Calculated properties

Q: What does r2SCAN shifted to the HSE06 gap give for tetragonal FrNaH₂ [P4/nmm]?
A: The refractive index at long wavelengths is 1.75, the electronic permittivity is 3.07, the refractive index at 589 nm is 1.81, the birefringence at long wavelengths is 0.007, the birefringence at 589 nm is 0.007 and the Abbe number is 17.

Q: What does r2SCAN+rVV10 give for trigonal La₂GeI₂ [P3̄m1]?
A: The electrons per atom (filled shells, La 5d) is 1.9, the electrons per atom (filled shells, La 4f) is 0.2, the band centre from the valence band top (filled shells, La 4f) is -1.03 eV, the electrons per atom (filled shells, Ge 4s) is 1.4, the band centre from the valence band top (filled shells, Ge 4s) is -6.80 eV and the electrons per atom (filled shells, Ge 4p) is 3.3.

Q: What does r²SCAN give for PrCr2Si2C [P4/mmm]?
A: The field gradient Vzz (Cr) is -4.88 ×10²¹ V/m², the field gradient's asymmetry (Cr) is 0.40, the quadrupole coupling size (Cr) is 17.7 MHz, the highest NQR line (Cr) is 9.08 MHz, the field gradient Vzz (Si) is 2.11 ×10²¹ V/m² and the field gradient's asymmetry (Si) is 0.00.

Q: What does r2SCAN+rVV10 give for La3As2Se [Immm]?
A: The formation energy is -2.0 eV per atom.